Simulation summary

1. CrPt$_{7}$ [Fm$\bar{3}$m]: r2SCAN-L DOS within ~0.4 eV of E$_{F}$ 1.304 states/eV per atom, spin polarization ratio near the Fermi energy 23.90 %, maximum site-projected spin moment 3.263 Bohr magnetons
2. CaTlI$_{3}$ [P2$_{1}$/m], nanosheet, 4-layer slab: r2SCAN+rVV10 electron band mass 0.94 m_0
3. HfNbIn [I4mm], neutral Nb-on-In antisite, 27-atom cell, from the pure elements: r2SCAN formation energy 0.1 eV
4. La$_{3}$Rh$_{2}$In$_{3}$ [P$\bar{6}$2m], (10$\bar{1}$0) facet, t$_{film}$ = 19.8 Å: vdW-DF-cx workfunction 2.1 eV